Computed values

Calculations on Sr2ZnAs2 (space group Cmc2_1, #36) (calculated at 300 K) with r²SCAN+rVV10 yield a lattice thermal conductivity κL in the a direction of 2.2 W/(m·K), a lattice thermal conductivity κl in the b direction of 0.90 W/(m·K) and a c-axis lattice thermal conductivity of 1.5 W/(m·K).
Calculations on sodium yttrium sulfide (NaYS2) (space group R-3m, #166) (calculated at 600 K) with r²SCAN yield a lattice thermal conductivity κL in the a direction of 2.7 W/(m·K), a lattice thermal conductivity κl in the b direction of 2.7 W/(m·K) and a c-axis lattice thermal conductivity of 1.2 W/(m·K).
With r²SCAN, we obtain for Ti2Ni2SnSb (space group I-42d, #122) (calculated at 300 K) (remark: metallic, and in good metals electrons carry most of the heat; the lattice part leaves out scattering by electrons, so may be too high) a lattice thermal conductivity κL in the a direction of 12 W/(m·K), a lattice thermal conductivity κl in the b direction of 12 W/(m·K) and a c-axis lattice thermal conductivity of 12 W/(m·K).
Calculations on sodium orthoborate (Na3BO3) (space group P2_1/c, #14) (calculated at 300 K) with r²SCAN yield a lattice thermal conductivity κL of 1.8 W/(m·K), a lattice thermal conductivity κl in the absence of isotopic disorder of 1.8 W/(m·K), a polycrystalline lattice thermal conductivity (100 nm grain size) of 1.7 W/(m·K), a lattice contribution to the thermal diffusivity of 0.70 mm²/s, a constant-volume heat capacity of 2.57 MJ/(m³ K) and an anharmonic phonon line width in % of frequency (heat-capacity-weighted average) of 4.1.
With r²SCAN, we obtain for CaTi4O9 (space group P4/n) (at 600 K) a lattice thermal conductivity κL in the a direction of 3.6 W/(m·K), a lattice thermal conductivity κl in the b direction of 3.6 W/(m·K) and a c-axis lattice thermal conductivity of 2.4 W/(m·K).
With r²SCAN, we obtain for MgHfIrAl (space group F-43m, #216) (calculated at 600 K) a lattice thermal conductivity κL of 4.2 W/(m·K), a lattice thermal conductivity κl in the absence of isotopic disorder of 4.2 W/(m·K), a polycrystalline lattice thermal conductivity (100 nm grain size) of 3.3 W/(m·K), a lattice contribution to the thermal diffusivity of 1.7 mm²/s, a constant-volume heat capacity of 2.48 MJ/(m³ K) and an anharmonic phonon line width in % of frequency (heat-capacity-weighted average) of 2.1.
Calculations on NiSnF6 (space group R-3, #148) (calculated at 300 K) with r²SCAN+U yield a lattice thermal conductivity κL of 7.3 W/(m·K), a lattice thermal conductivity κl in the absence of isotopic disorder of 7.3 W/(m·K), a polycrystalline lattice thermal conductivity (100 nm grain size) of 5.4 W/(m·K), a lattice contribution to the thermal diffusivity of 2.7 mm²/s, a constant-volume heat capacity of 2.65 MJ/(m³ K) and an anharmonic phonon line width in % of frequency (heat-capacity-weighted average) of 2.5.
With r²SCAN, we obtain for phenakite-type lithium selenate (calculated at 600 K) a lattice thermal conductivity κL in the a direction of 1.9 W/(m·K), a lattice thermal conductivity κl in the b direction of 1.9 W/(m·K) and a c-axis lattice thermal conductivity of 2.8 W/(m·K).